First-principles data

MACE-MPA-0 (machine-learned potential) predicts that tetragonal Sc3HfZn4 in #123 has an enthalpy of formation of -0.33 eV per atom.